Computed values

Formula, Space group, System, Theory, Surface energy [J/m²]
hexagonal OsZrSi, P-62m, (10-11) surface, DFT (r2SCAN), 2.51